Simulation summary

| Crystal | Symmetry | Theory | Elastic shear modulus [GPa] | E [GPa] | Poisson's ratio σ | ρ [g/cc] | Incompressibility K [GPa] | Universal anisotropy index (5G_V/GR + KV/KR − 6) |
|---|---|---|---|---|---|---|---|---|
| Pd₇P₂Te | I4/mmm | r2SCAN | 28.1 | 79.4 | 0.41 | 9.74 | 152 | 1.4 |